{"compound": "CaLaAgTe3", "space_group": "P21/m", "method": "WC", "hole eff. mass (directional harmonic avg.) [m₀]": 0.398}
{"compound": "K2B4BiPO12", "space_group": "P-1", "method": "HLE17", "remark": "doubtful", "hole eff. mass (directional harmonic avg.) [m₀]": 4.100}